First-principles data

Al1 As1 Ni1 Pt1 in Pmn21, orthorhombic | GGA-PBE | lattice constant a 3.703 angstrom | length of lattice vector b 5.554 angstrom | c lattice constant 5.914 angstrom | volumetric mass density 9.712 g cm⁻³ | avg. NN distance rNN 2.464 angstrom